Simulation summary

crystal & symmetry & case & method & remark & isotropic hyperfine parameter a for ⁴⁷Ti [MHz] \\
\hline
monoclinic ZrO2 & P21/c & Si on Zr's site next to Ti on Zr's site, charge -1, spin 1/2, about C1 symmetry, nucleus: Ti with 7 O at 2.01 to 2.37 Å and 1 Si at 2.84 Å, part of the defect and with the most spin & r2SCAN on HSE06 geometries & transition-metal guests' couplings missed their lab check; much of the isotropic part may be the PAW potential's error; the orbital term is left out, and may be large; in a test radical the isotropic part was over 25% off the all-electron value & 25.3 \\